DFT results

## interstitial O in the subsurface of Sc-terminated ScSi(010), axes c < a < b, the most weakly bound atom of an adsorbed layer of 10.3 O atoms/nm² (6 per cell), with the others left on the surface, most stable site 2.15 to 4.3 Å deep
rev-vdW-DF2 results
remark: a whole plane shifted sideways, so it may depend on the slab's size
height of O above the clean surface's top atoms: -3.81 Å
distance from O to the nearest Sc: 2.11 Å
distance from O to the nearest Si: 2.53 Å
distance from O to the nearest other O of the layer: 5.06 Å
Bader charge of O: -1.35 e